formula, space group, system, functional, lowest q = 0 optical phonon frequency ν_opt (minus sign if imaginary) [cm-1]
ordered ZnGa0.5Al0.5, No. 12, at 16 GPa, PBEsol, 95.68